Compound & Symmetry & Functional & Result \\
\hline
cadmium phosphorus triselenide & R-3 & r2SCAN+rVV10 & ΔHf -0.41 eV atom⁻¹ \\
ordered Hf₀.₅Zr₀.₅S₃ & Pm & r2SCAN+D4 & magnetization M 0.00 μB per atom \\